{"formula": "bcc Ta", "case": "+2% axial strain along [001] at fixed cross-section", "xc": "HSE", "mean density of states in a window of roughly ±0.2 eV centred on EF [states/eV per atom]": 1.080, "mean Fermi velocity ⟨vF⟩ [10⁵ m/s]": 6.951}
{"formula": "rhombohedral Sn3SeS5", "sg": "No. 146", "xc": "rVV10", "remark": "without LO-TO splitting", "highest Γ-point phonon frequency [cm-1]": 304}
{"formula": "trigonal Sn3S2Se4", "sg": "No. 164", "case": "(0001) in-plane biaxial strain of +1.5%", "xc": "DFT-LDA", "remark": "doubtful: it relaxed to a cell whose proportions differ from the given one's by over 8%; without LO-TO splitting", "highest Γ-point phonon frequency [cm-1]": 305}
{"formula": "rhombohedral CdPdCaBa", "sg": "No. 160", "xc": "RPA@r²SCAN", "E_form [eV atom⁻¹]": -0.36}